[HISS + transition-state theory with r2SCAN prefactors] single hydrogen atom at an oxygen vacancy site in amorphous In-Ga-Zn oxide, cation ratio In:Ga:Zn = 3:2:1, mean over sites (remark: a learned potential made the glass; not checked against measurements; in r2SCAN it would probably ionise first at some sites): log10 of the lowest-barrier hop's rate per second (charge +1, from H on metal to a hydroxyl, at 100 °C) = -4.6, log10 of the lowest-barrier hop's rate per second (charge +1, from H on metal to a hydroxyl, at 250 °C) = 0.4, log10 of the lowest-barrier hop's rate per second (charge +1, from H on metal to a hydroxyl, at 400 °C) = 3.3
[HSE06 (relaxed in HSE06) + transition-state theory with r2SCAN prefactors] O vacancy occupied by two H in amorphous In-Ga-Zn oxide with In:Ga:Zn = 3:1:2, mean over sites (remark: a learned potential made the glass; not checked against measurements): log10 of the lowest-barrier hop's rate per second (charge 0, H moves among the metals, at 100 °C) = 3.7, log10 of the lowest-barrier hop's rate per second (charge 0, H moves among the metals, at 250 °C) = 6.1, log10 of the lowest-barrier hop's rate per second (charge 0, H moves among the metals, at 400 °C) = 7.4
[HISS + transition-state theory with r2SCAN prefactors] interstitial O in amorphous In-Zn oxide (In:Zn = 5:1), mean over sites (remark: a learned potential made the glass; not checked against measurements; it may sooner change its charge at most sites; a lower hop is often missed): log10 of the lowest-barrier hop's rate per second (charge 0, the O-O bond passes to another pair of O, at 100 °C) = -12.1, log10 of the lowest-barrier hop's rate per second (charge 0, the O-O bond passes to another pair of O, at 250 °C) = -4.9, log10 of the lowest-barrier hop's rate per second (charge 0, the O-O bond passes to another pair of O, at 400 °C) = -0.9
[r2SCAN + transition-state theory] interstitial O2 in a-InGaZnO with In:Ga:Zn = 2:1:2, mean over sites beside voids (remark: a learned potential made the glass; not checked against measurements; it may sooner change its charge at most sites; a lower hop is often missed; one hop doesn't show how mobile it is): log10 of the lowest-barrier hop's rate per second (charge 0, O2 moves to another place, at 100 °C) = -4.5, log10 of the lowest-barrier hop's rate per second (charge 0, O2 moves to another place, at 250 °C) = 0.2, log10 of the lowest-barrier hop's rate per second (charge 0, O2 moves to another place, at 400 °C) = 2.8